DFT results

Formula, Symmetry, Case, Functional, Remark, Result
Sn3Ti5, #193, "yttrium atom occupying a titanium lattice site (15-fold site), 1 out of 20", DFT-LDA, -, N(E) within ~0.4 eV of EF 0.943 states/eV per atom
ordered Hg0.5Cd0.5S0.5Te0.5, #160, "neutral cadmium-on-mercury antisite, 28-site supercell", r²SCAN, -, mean outward relaxation of the nearest neighbours around the defect -0.024 Å; largest host-atom relaxation distance 0.042 Å
Ga3In3STe5, #8, -, PET-OMat-S+D3(BJ) (machine-learned potential), -, volume 30.5 Å³ per atom
PtFeZr2Sb2, #122, "neutral iron-on-platinum antisite, 24-site supercell", r²SCAN, doubtful, mean outward relaxation of the nearest neighbours around the defect -0.102 Å; largest host-atom relaxation distance 0.123 Å